vdW-DF2 predicts that the NNbO$_{2}$Sr(100) surface (I4cm, #108) (thickness t = 11.1 Å) has an EA of 3.12 eV.

HSE06 hybrid DFT gives the Ge$_{4}$IrRh(010) surface (I4$_{1}$/amd, #141) (thickness t = 8.3 Å) a D(E) averaged from about 0.2 eV below to about 0.2 eV above E$_{F}$ of 0.339 states/eV per atom.